## free-standing Hf0.5Zr0.5O2 slab (parent phase: polar orthorhombic Pca21, orientation: (011), cation layers: 4), polar axis c, Hf and Zr in alternate planes, with 3 H2O taken up on each face and 1 × (H⁺ taken off on the positive face and H⁺ added on the negative face) per 37 Å² cell
r2SCAN+rVV10 results
remark: not checked against measurements
mean bond length of O bound to 3 cations (at the polarization's positive face): 2.08 Å
mean Bader charge of O bound to 3 cations (at the polarization's positive face): -1.29 e
mean bond length of OH bound to 1 cation (at the polarization's positive face): 2.09 Å
mean Bader charge of OH bound to 1 cation (at the polarization's positive face): -0.69 e
mean bond length of OH bound to 2 cations (at the polarization's positive face): 2.19 Å
mean Bader charge of OH bound to 2 cations (at the polarization's positive face): -0.71 e

## freestanding HfO2 membrane with (100) faces and 5 cation layers, derived from the tetragonal P42/nmc polymorph, indexed on a 3.6 × 3.6 × 5.2 Å cell, bare
r2SCAN+rVV10 results
remark: not checked against measurements
mean bond length of O bound to 3 cations (at the surface): 2.16 Å
mean Bader charge of O bound to 3 cations (at the surface): -1.33 e